Computed values

At the transition-state theory on HSE06-D3(BJ)//r2SCAN+rVV10 level, the etch step Cl2(g) → Cl (on a further Si) + Cl (on the site's own Si and its neighbour Si), with the surface's Si-Si and Si-Si parted (the first reaction of Cl2 near the Si-Si back bond of (*Si)(*SiH)2SiCl) on H-terminated Si(110) (one H per surface Si atom) (1.25 nm² supercell) (remark: r2SCAN+rVV10 missed its lab check on barriers; a lower path may exist; another bond may react more easily) shows a log base 10 of the number of barrier crossings per second per open site from the gas at 25 °C and 1 Torr of -9.8, a log base 10 of the number of barrier crossings per second per open site from the gas at 250 °C and 1 Torr of -4.4, a log base 10 of the number of barrier crossings per second per open site from the gas at 600 °C and 1 Torr of -1.4, a decadic logarithm of the barrier-crossing rate constant in s⁻¹ from the adsorbed state at 25 °C of -3.1 and a decadic logarithm of the barrier-crossing rate constant in s⁻¹ from the adsorbed state at 250 °C of 3.5.
According to DD-PBE0, interstitial H in non-crystalline In-Si oxide of metal ratio In:Si = 14:1 (simulation cell of 152 atoms, sample ID 6, Fermi level at the conduction band bottom, energies vs. ½H$_2$) (remark: a learned potential made the glass; not checked against measurements) has a formation energy of the energetically most favourable site, charge +1 of -1.39 eV and an E$_{form}$ at the most stable site (q = -1, hydride only for q = -1) of 1.01 eV.
At the rev-vdW-DF2 level, a parallel bilayer of GaSe-type AlTe sliding from AbbA BccB to AbbA CaaC stacking (sites lettered from the bottom, anions in capitals) (remark: the same calculation in r2SCAN+rVV10 missed its lab check; sensitive to the choice of valence shells) shows a shear domain wall width (Frenkel-Kontorova model) of 3.94 nm.
At the DD-RSH-CAM level, a palladium interstitial defect (Pd$_\text{i}$) in wurtzite cadmium selenide in P6$_3$mc (remark: a lower state may be missing; a further charge may be stable; a charge may not be stable; this method missed its lab check) shows a highest stable defect charge state of 2 e.
According to LDA, SrZrO$_3$ (perovskite, 8 f.u. cell, 1 C in place of Zr) (zero-stress geometry, space group P1, pseudocubic a ≤ b ≤ c, one domain, T = 0 K, clamped lattice) (remark: not checked against measurements) has an ε$_r$ along c between E = −1 and +1 MV/cm of 27.4, a field-induced polarisation along c at 1 MV/cm, stiffer sense of 2.28 μC/cm2, a volumetric energy density stored at a c-axis bias of 1 MV/cm of the stiffer polarity of 1.13 J/cm³, a P(1 MV/cm) − P(0) along c in the softer sense of 2.38 μC/cm2 and a stored energy density at 1 MV/cm along c (softer field polarity) of 1.19 J/cm³.
At the CCSD(T)//ωB97X-D3(BJ) level, the protonolysis reaction HfF$_4$(g) + PH$_3$(g) → Hf(PH$_2$)F$_3$(g) + HF(g) (remark: the same calculation in ωB97M-V missed its lab check on activation energies; the saddle lies below the separated products; its basis overbinds saddles with such heavy atoms, so the barrier is probably too low) shows an activation enthalpy at 298 K relative to the separated reactants on the singlet surface of 140.2 kJ/mol.
According to RPBE, interstitial H at the (10-12) twin boundary in WC-type TaN (one solute atom per 0.69 nm²) (remark: not checked against measurements) has a ΔW$_{sep}$ per solute atom (Rice-Wang), solute at the most stable site of either fracture surface, negative for embrittlement of -1.10 eV.
At the HSE06 ΔSCF on r2SCAN geometries level, oxygen-site nitrogen complexed with oxygen-site fluorine (NO–FO) in rock-salt magnesium oxide (charge 0, atom: F with 6 Mg at 2.14 to 2.28 Å, part of the defect) (remark: such values missed their lab check, which had only other elements) shows a F 1s core-level binding energy shift relative to substitutional F on the O site in charge state +1 of -0.55 eV.
According to HSE06 on r2SCAN geometries, fluorine on the carbon sublattice at the C-core Lomer dislocation in silicon carbide in F$\bar{4}$3m (Burgers vector 1/2⟨110⟩, line along ⟨110⟩, glide plane (001), core structure: 5/7 ring, one defect per 12.3 Å of line) (remark: the same calculation in r2SCAN missed its lab check in Si; may be much too strong, as the cell's other dislocations add to the shear; the crystal between the cell's cores is strongly sheared) has an E$_b$ to the dislocation (E$_b$ > 0 attractive), E$_F$ − E$_{VBM}$ = 0.34 eV of 1.09 eV and an E$_b$ to the dislocation (E$_b$ > 0 attractive), E$_F$ − E$_{VBM}$ = 2.18 eV of 2.83 eV.
At the r2SCAN+rVV10 level, a shorted capacitor of wurtzite Al0.67Sc0.33N (0001) between Pt(111) electrodes (8 cation planes thick, ordered alloy with zigzag chains of the rarer cation, fcc Pt strained to fit the film, abrupt single-domain model, with Hf in place of all the outermost cations at its top interface, polarized away from the top interface, planes counted from the interface that the polarization points away from) (remark: not checked against measurements) shows a local density of states at the Fermi energy in cation plane 1 of 0.041 per eV per cation, a local density of states at the Fermi energy in cation plane 2 of 0.00087 per eV per cation, a local density of states at the Fermi energy in cation plane 3 of 0.00020 per eV per cation, a local density of states at the Fermi energy in cation plane 4 of 7.5e-05 per eV per cation, a local density of states at the Fermi energy in cation plane 5 of 0.00046 per eV per cation and a local density of states at the Fermi energy in cation plane 6 of 0.00098 per eV per cation.
According to transition-state theory on rev-vdW-DF2 on r2SCAN+rVV10 geometries, one H2O molecule in amorphous phase of ZrSiO$_4$ (remark: not checked against measurements; a learned potential made the glass; for the intact gas, which may also react with the glass; uncertain by an order of magnitude or more; a real film may be far more permeable; in some cells one of the path's saddles is unconfirmed, so the barrier may be too low, or a lower path may be missing) has a log10 permeability in mol/(m s Pa) at 200 °C (dilute-gas limit, median of 5 cells) of -23.1, a log10 permeability in mol/(m s Pa) at 400 °C (dilute-gas limit, median of 5 cells) of -20.9 and a log10 permeability in mol/(m s Pa) at 900 °C (dilute-gas limit, median of 5 cells) of -18.6.
At the r2SCAN level, Ti diffusion along the coincidence interface of Cu(111) with Ru(0001) (matched at 13:12 surface cells, rotated by 16.1°, Ru strained by -2.7% and -2.7%) (remark: this method missed its lab check; an idealized interface) shows an E$_m$ of the Ti–vacancy complex on Cu sites, ∥ [$\bar{1}$01] of 0.82 eV and an E$_m$ of the Ti–vacancy complex on Cu sites, ∥ [1$\bar{2}$1] of 0.82 eV.
At the HSE06 level, indium-site cadmium (CdIn) in bixbyite indium oxide in Ia$\bar{3}$ (charge 0, spin 1/2, on the In site with 6 O at a mean 2.19 Å, about C2 symmetry, nucleus: In with 6 O at 2.13 to 2.24 Å, 2.24 Å from the atom with the most spin, mean of 2 alike) (remark: the isotropic part lacks core polarization) shows an indium-115 isotropic HFC constant of -72.8 MHz and a ¹¹⁵In dipolar hyperfine coupling T (A∥ = A$_{iso}$ + 2T) of 0.41 MHz.
At the r2SCAN level, an excess fluorine atom in a-W$_{64}$B$_{20}$N$_{16}$ (1 cell, minimum-energy site, neighbor distances d(W) = 2.12, 2.25, 2.39 Å, excl. ZPE) (remark: not checked against measurements; a site's energy may be too low, if the glass itself settled; a most stable site has a host atom moved to another place, and a lower one may have been missed; a learned potential made the glass) shows a solution energy E$_s$ per dissolved atom at the energetically preferred site, from F$_2$ gas of -3.41 eV.
At the DD-PBE0 on HSE06 geometries level, aluminum-site scandium complexed with aluminum-site lithium (ScAl–LiAl) in wurtzite aluminum nitride (charge -1, spin 1/2, about Cs symmetry, nucleus: Sc with 5 N at 2.03 to 2.78 Å, part of the defect, 2.05 Å from the atom with the most spin) (remark: transition-metal guests' couplings missed their lab check) shows a ⁴⁵Sc isotropic hfc constant of -19.0 MHz and an anisotropic hyperfine constant b of ⁴⁵Sc (A∥ = a + 2b) of 4.56 MHz.
At the r2SCAN+rVV10 level, the reaction O-Zr(NEtMe)3* + H2S → O-Zr(NEtMe)2(SH)* + HNEtMe (co-reactant's ligand exchange; following O-H* + Zr(NEtMe)4 → O-Zr(NEtMe)3* + HNEtMe; the grafted Zr is bonded to one O and one OH of the surface) on α-cristobalite SiO$_2$(101) with a single-silanol density of 4.9 nm⁻² (1.63 nm² surface cell) shows a change in outward dipole moment per cell from the pre-reaction to the post-reaction surface (any gaseous product removed) of -0.24 e Å.
According to r2SCAN on r2SCAN+rVV10 geometries, a Cl atom (bonded to Si, and to Si of the surface) of intact adsorbed Si2Cl6 on clean, dimerized Si$_{0.5}$Ge$_{0.5}$(100) with p(2x2) dimer buckling (adsorbed at an areal density of 0.82/nm²) (remark: one random arrangement of the alloy; at best metastable, as a reacted form is lower) has a net Bader charge of the chlorine atom in the ground state of -0.74 e, a Bader charge on Cl in the core-hole state, including the charge of the hole of -0.09 e and an extra electrons in the adsorbate's Bader volumes with the core hole relative to the ground state (overestimate of charge transfer) of 0.25.
According to PBE0-D3(BJ)//ωB97X-D3(BJ), the gas-phase ion-pair formation e⁻ + TeMe(OtBu) → Te(OtBu)⁺ + CH3⁻ + e⁻ (remark: not checked against measurements) has a thermodynamic threshold energy at 0 K of 10.16 eV.
According to HISS, a silicon antisite on the hafnium site (SiHf) in hafnium silicate in I4$_1$/amd (spin-polarized, total moment 0 μB at charge state 0 and 1 μB at charge state -1) (remark: such values missed their lab check) has a FWHM at 0 K of the luminescence from hole capture by a centre of charge -1 of 0.51 eV.
At the r2SCAN molecular dynamics level, the recoil ejection of HfCl from the surface of initially bare amorphous HfO2, then modified (added HCl: 0.8 per nm²) (kick along the outward normal to the group HfCl as a whole, which has 5 Hf-O bonds to the surface and whose Hf lies 2.21 Å below the highest atom, 1.19 nm² cell at 0 K, one trajectory after a recoil of 25.37 eV, the departing fragment being the kicked atoms with any ligands that hung on them, less any that have broken away) (remark: may be off, as the trajectory didn't conserve energy well; a learned potential made the glass) shows a sum of the atomic-sphere magnetic moments of the departing fragment at 98.8 fs of 0.00 μB, a sum of the atomic-sphere magnetic moments of the departing fragment at 118.3 fs of 0.00 μB, a sum of the atomic-sphere magnetic moments of the departing fragment at 140.8 fs of 0.00 μB, a sum of the atomic-sphere magnetic moments of the departing fragment at 163.3 fs of 0.00 μB, a sum of the atomic-sphere magnetic moments of the departing fragment at 188.8 fs of 0.00 μB and a sum of the atomic-sphere magnetic moments of the departing fragment at 214.3 fs of 0.00 μB.
At the ωB97X-D3(BJ) level, gaseous Mg(SiMe3)2 (name: bis(trimethylsilyl)magnesium) shows a zero-point energy correction of 6.087 eV.
At the LDA level, CaTiO$_3$ (perovskite, 8 f.u. cell, 1 Ce in place of Ti) (zero-stress geometry, space group P1, pseudocubic a ≤ b ≤ c, one domain, T = 0 K, clamped lattice) (remark: the same calculation in r2SCAN+rVV10 missed its lab check; the cell is polar, so this may be a frozen ferroelectric's response; r2SCAN+rVV10 overestimates undoped CaTiO3's permittivity) shows a mean static relative permittivity of 67.6, a static κ along the a axis of 78.1, an ε$_b$(0) of 65.4 and an ε$_c$(0) of 59.4.
At the r2SCAN+rVV10//rev-vdW-DF2 level, SiH$_2$CH$_3$ on Ni/Si-terminated NiSi(111) in the presence of preadsorbed CO (8.6 × 10¹⁴ cm⁻²) (1.16 nm² surface supercell) (remark: the same calculation in rev-vdW-DF2 missed its lab check on clean surfaces; the surface itself rearranges; the layer rearranges into a higher form than its reference, and a lower one may exist) shows a formation energy relative to CH$_4$(g), SiH$_4$(g) and H$_2$(g) of 0.09 eV and a change in adsorbate binding energy from the clean surface (positive = weakened, negative = strengthened) of 0.89 eV.
At the HSE06 level, vacancy-mediated carbon diffusion on the oxygen sublattice in hexagonal germanium dioxide (path: the lowest for long-range travel, charge 0) (remark: a rival form or path lies close; not checked against measurements) shows a migration volume (positive if pressure raises the barrier) of 8.7 Å^3.